First-principles data

Calculations on the noncentrosymmetric orthorhombic Pca2₁ polymorph of Hf0.25Zr0.75O2 (fully relaxed Zr24Hf8O64 supercell, one special quasi-random structure) with DFT-LDA (remark: not checked against measurements) yield an average high-frequency dielectric constant ε∞ of 5.42.

With r²SCAN+rVV10, we obtain for tetragonal (P42/nmc) ZrO2 with Sc on 12.5% of the cation sites and Nb on 12.5% of the cation sites (stress-free, one quasi-random Zr24Sc4Nb4O64 cell) (remark: not checked against measurements) an average high-frequency dielectric constant ε∞ of 5.18.

Calculations on P42/nmc-phase HfO2 whose cation sites are 6.25% Pr and whose O sites are 1.56% vacant, the vacancies compensating the dopant (fully relaxed Hf30Pr2O63 supercell, one special quasi-random structure) with HSE06 hybrid DFT (remark: not checked against measurements; the tetragonal cell is distorted, and is tetragonal only on average; the cell is held, and may deform if free) yield an average high-frequency dielectric constant ε∞ of 4.38.

With DFT-LDA, we obtain for Ti-doped polar orthorhombic ZrO2 (Pca2₁) with Ti on 6.25% of cation sites (fully relaxed Zr30Ti2O64 supercell, one special quasi-random structure) (remark: not checked against measurements) an average high-frequency dielectric constant ε∞ of 5.64.

With r²SCAN+rVV10, we obtain for P42/nmc-phase ZrO2 whose cation sites are 6.25% La and whose O sites are 1.56% vacant, the vacancies compensating the dopant (polar-phase (111) in-plane lattice, ε∥ = -3%, this phase in its lowest-energy epitaxial orientation, single quasirandom Zr30La2O63 supercell) (remark: not checked against measurements; the tetragonal cell is distorted, and is tetragonal only on average) an average high-frequency dielectric constant ε∞ of 4.88.

With DFT-LDA, we obtain for P42/nmc-phase Hf0.75Zr0.25O2 whose cation sites are 12.5% La and whose O sites are 3.12% vacant, the vacancies compensating the dopant (fully relaxed Hf21Zr7La4O62 supercell, one special quasi-random structure) (remark: not checked against measurements; the tetragonal cell is distorted, and is tetragonal only on average; nearer to cubic than to tetragonal) an average high-frequency dielectric constant ε∞ of 5.22.

With r2SCAN meta-GGA, we obtain for P42/nmc-phase ZrO2 whose cation sites are 6.25% Sr and whose O sites are 3.12% vacant, the vacancies compensating the dopant (polar-phase (111) in-plane lattice, ε∥ = -2%, this phase in its lowest-energy epitaxial orientation, single quasirandom Zr30Sr2O62 supercell) (remark: not checked against measurements; the tetragonal cell is distorted, and is tetragonal only on average) an average high-frequency dielectric constant ε∞ of 4.90.

With GGA-PBEsol, we obtain for polar Pca2₁ Hf0.5Zr0.5O2 with cation-site fractions of 12.5% Gd and 12.5% Ta (fully relaxed Hf12Zr12Gd4Ta4O64 supercell, one special quasi-random structure) (remark: not checked against measurements) an average high-frequency dielectric constant ε∞ of 5.37.